First-principles data

compound & symmetry & case & lab value & method & remark & result \\
\hline
Ga4SeS3 & P6_3/mmc, hexagonal & - & - & r2SCAN+rVV10 & - & bulk modulus B 35 GPa \\
PdSeBr & P42/mmc & - & - & r2SCAN & - & shear modulus μ 18 GPa; Young modulus 47 GPa \\
CuBe3AlO5 & R3m, rhombohedral & - & - & PBEsol & - & magnetic moment 0.0 Bohr magnetons per atom \\
Ba4Sm2Cu5TaO14 & P4/mbm & (101) surface & - & r2SCAN & - & electron work function 4.2 eV \\
CuNi3O7 & Cm, monoclinic & - & - & HSE06 & - & V/N 13 Å³ per atom \\
NaAl26B54 & P6/mmm, hexagonal & - & - & r2SCAN & - & ΔH_f 0.0 eV per atom \\
TiVO3 & R3c & - & - & r2SCAN+U & - & density ρ 4.69 g/cc; formation energy with respect to competing phases 16 meV atom⁻¹ \\
B20 CoSi & P213 & (210) surface, no spin & CoSi (P213): work function 4.87 eV (polycrystal) & r2SCAN+rVV10 & - & electron work function 4.9 eV \\
YAgTe2 & P-42_1m, tetragonal & - & - & G0W0 with spin-orbit coupling & - & calculated energy band gap 1.7 eV \\
TaNi7P2(103) surface & I4/mmm, tetragonal & NSP calculation & - & r2SCAN & - & specific surface energy 1.8 J/m2 \\
Ga2GeO5 & Pnma, orthorhombic & - & - & r2SCAN & - & bulk modulus B 146 GPa \\
MgCuGe & P4/nmm & (112) surface & - & r2SCAN & - & specific surface energy 1.1 J/m2 \\
BaNiPtInGe & P4/nmm, tetragonal & - & - & r2SCAN & - & magnetic moment 0.0 Bohr magnetons per atom \\
Ba4Ge3O10 & C2, monoclinic & - & - & r2SCAN & - & V/N 17 Å³ per atom \\
Ho15Ga29Sb & Cm, monoclinic & - & - & HSE06 & - & V/N 21 Å³ per atom \\
LaSi2 & P6/mmm & (11-20) surface & - & r2SCAN+rVV10 & - & electron work function 3.6 eV \\
ZrNbSe & P4/nmm & - & - & r2SCAN & - & magnetic moment 0.0 Bohr magnetons per atom \\
pyrite-type OsTe2 & - & - & - & HSE06 & - & calculated energy band gap 0.5 eV \\
K2InCr2VS8 & C2/m, monoclinic & - & - & r2SCAN & the magnetic order is undecided & magnetic moment 0.4 Bohr magnetons per atom \\
CsAgHfSe2S & Pnma, orthorhombic & - & - & r2SCAN+rVV10 & - & calculated E_g (direct) 1.14 eV \\
K5La4HO8(100) surface & P-1, triclinic & - & - & r2SCAN & - & specific surface energy 0.7 J/m2 \\
Ga8Al7Ge2SiAs14 & Cm & - & - & r2SCAN & - & ΔH_f -0.4 eV per atom \\
Ca2Fe2N3(001) surface & C2/m, monoclinic & - & - & the study of adsorption in HSE06 (starting from r2SCAN's structures) & - & CO adsorption energy (HSE06) -1.68 eV \\
Co4Ni5Al & Cmmm, orthorhombic & elements: metals & - & r2SCAN & - & lowest energy change on exchanging the positions of two dissimilar atoms 0.22 eV \\
Ca3Al2Si3O12 & Ia-3d, cubic & - & - & HSE06 & - & calculated energy band gap 7.1 eV \\
Na10TaGaP6 & Pc, monoclinic & start: r²SCAN & - & GW (G₀W₀@r2SCAN) & - & calculated energy band gap 2.5 eV \\
Y2CoAl & Pnma & - & - & r2SCAN & - & density ρ 4.78 g/cc; formation energy with respect to competing phases 99 meV atom⁻¹; cohesion energy 4.35 eV per atom; N(E_F) 0.68 per eV per atom \\
KInTe2 & I4/mcm, tetragonal & - & - & HSE06 & - & calculated E_g (direct) 1.99 eV; calculated SOC-corrected band gap 1.57 eV \\
YPd4HgCd & Cmmm, orthorhombic & - & - & r2SCAN & - & density ρ 11.14 g/cc; cohesion energy 3.76 eV per atom; N(E_F) 0.171 per eV per atom \\
K2MnAs2O7 & P-42_1m, tetragonal & - & - & r2SCAN+U & - & largest local moment 4.09 μ_B; magnetisation μ_0M 0.00 T; energy of the lowest non-ferromagnetic order relative to the ferromagnetic state -3 meV per magnetic atom \\
Cs20As4PoS15F8 & Cm, monoclinic & - & - & r2SCAN & - & density ρ 3.57 g/cc; formation energy with respect to competing phases 68 meV atom⁻¹; cohesion energy 3.23 eV per atom \\
Pb2UO5(011) surface & Immm, orthorhombic & - & - & r2SCAN+rVV10 & - & depth of the conduction band minimum below the vacuum level in semilocal DFT 3.93 eV; semilocal ionization energy 5.84 eV \\